First-principles data

We ran PET-MAD-S 1.6 (machine-learned potential) on HfTiPd2Cd2Zn2 (Pmm2) (1 + 1 superlattice) (remark: doubtful) and found that its K0 is 114 GPa.
When orthorhombic BaSrZrTiO6 (Pmm2, orthorhombic) (2/2 superlattice) is calculated with rigid-ion Morse (force field) (remark: doubtful), the K0 is 173 GPa.
We ran DFT-PBE on hexagonal Ba2Ag2BiAs (P-6m2, hexagonal) (1/1 superlattice) and found that its K0 is 38 GPa.
We ran PET-OMat-S (machine-learned potential) on tetragonal CoPtGeSi (P4mm, tetragonal) and found that its K0 is 173 GPa.
We ran PET-OMat-S (machine-learned potential) on TiGaAl2Sb2As2 (Pmm2) (4 + 4 superlattice) and found that its K0 is 54 GPa.
When FeCoPtNi (Pmmm) is calculated with PET-OMat-S (machine-learned potential), the K0 is 178 GPa.
We ran PET-OMat-S (machine-learned potential) on orthorhombic SrGaSi (Pmna, orthorhombic) (2/2 superlattice) and found that its K0 is 48 GPa.
When trigonal Ge2S3Se (P3m1, trigonal) is calculated with PET-MAD-S 1.6+D3(BJ) (machine-learned potential), the K0 is 41 GPa.
When hexagonal TaNbC2 (P-6m2, hexagonal) is calculated with MACE-MPA-0 (machine-learned potential), the K0 is 311 GPa.
When orthorhombic Au2AgIn (Pmm2, orthorhombic) is calculated with PET-MAD-S 1.6 (machine-learned potential), the K0 is 82 GPa.
We ran PBE+D3(BJ) on hexagonal WMoSe2S2 (P-6m2, hexagonal) (2/2 superlattice) and found that its K0 is 60 GPa.
When NbVW2Ge4Si4 (Pmmm) (1 + 1 superlattice) is calculated with PET-OMat-S (machine-learned potential), the K0 is 169 GPa.
We ran DFT-PBE on orthorhombic In2Al2SbAs2P (Pmm2, orthorhombic) (1/1 superlattice) and found that its K0 is 56 GPa.
We ran PET-OMat-S (machine-learned potential) on CoRuO3 (R3c) (remark: not the ground state) and found that its K0 is 180 GPa.
We ran PET-OMat-S (machine-learned potential) on CdHgZn2Se4 (P3m1) (1 + 1 superlattice) and found that its K0 is 48 GPa.
When hexagonal WMoS4 (P-6m2, hexagonal) is calculated with r2SCAN+rVV10, the K0 is 59 GPa.
When monoclinic Ni2GeSi (P21, monoclinic) is calculated with MACE-MPA-0 (machine-learned potential), the K0 is 156 GPa.
We ran DFT-r2SCAN on CuAu-ordered Ga2SbAs (P-4m2, tetragonal) (1/1 superlattice) and found that its K0 is 62 GPa.
When orthorhombic SnMoNi6 (Pmm2, orthorhombic) (1/1 superlattice) is calculated with PET-OMat-S (machine-learned potential), the K0 is 193 GPa.
When AlGaAs2 (P3m1) (1 + 1 superlattice) is calculated with DFT-PBE, the K0 is 64 GPa.
We ran MACE-MPA-0 (machine-learned potential) on monoclinic PtNiGeSi (Pm, monoclinic) and found that its K0 is 152 GPa.
We ran SevenNet-0 (machine-learned potential) on rhombohedral Na2TaNbO6 (R3, rhombohedral) and found that its K0 is 111 GPa.
We ran PET-OMat-S (machine-learned potential) on triclinic HfZrTi2Si4 (P-1, triclinic) (2/2 superlattice) and found that its K0 is 145 GPa.
We ran DFT-PBEsol on tetragonal Na2Ag2TeSe (P4mm, tetragonal) (1/1 superlattice) and found that its K0 is 36 GPa.